Calculated properties

Within DFT-LDA, a neutral Ti-on-Ga antisite in Hf3Ti2Ga3 (P63/mcm) (32-atom cell) (remark: doubtful: the average over energy may be far from the value at the Fermi level itself, and can even change the other way) is found to have a D(E) averaged from about 0.4 eV below to about 0.4 eV above E_F of 0.922 states/eV per atom.
As substituting for Si (site 4 of 5) in Si5C3 (Pm) (1 in 20) was studied in GFN1-xTB (tight binding), where its D(E) averaged from about 0.4 eV below to about 0.4 eV above E_F equals 0.136 states/eV per atom.
Within DFT-LDA, VSn2MoO8 (vanadium tin molybdenum oxide) (#44) is found to have a D(E) averaged from about 0.4 eV below to about 0.4 eV above E_F of 0.412 states/eV per atom, a spin polarization P close to the Fermi level of 47.74 %, a largest local magnetic moment (spin contribution) of 1.303 Bohr magnetons and a formation energy referenced to the Immm phases of V3MoO8 and Sn3MoO8 of 42.01 meV atom⁻¹.
BaPtP (barium platinum phosphide) (#198) was studied in GGA-PBE, where its D(E) averaged from about 0.4 eV below to about 0.4 eV above E_F equals 0.413 states/eV per atom.